alpha-quartz silicon dioxide, O<sub>i</sub> defect, global-minimum configuration found for each charge state; HSE06 (remark: not checked against measurements); P<sub>min</sub> (q = 0), lowest principal value of the elastic dipole tensor P<sub>ij</sub> (P > 0 for expansion) -1.2 eV; middle principal value of the elastic dipole tensor P<sub>ij</sub> at q = 0 (positive = expands the crystal) -0.3 eV; P<sub>1</sub> in the 0 charge state (elastic dipole principal values ordered P<sub>1</sub> ≥ P<sub>2</sub> ≥ P<sub>3</sub>, positive for dilatation of the crystal) 11.8 eV
ZnInGaO<sub>4</sub> (indium gallium zinc oxide) (space group No. 160), ordered configuration, O site with Ga_3Zn_1 coordination; HSE06; distance between O and its 3 nearest Ga neighbours 1.91 angstrom; O–Ga stretching force constant for the 3 nearest Ga neighbors 7.0 eV/Å²; shortest O–Zn interatomic distance 2.54 angstrom; bond-stretching force constant k between O and its nearest Zn neighbor -0.8 eV/Å²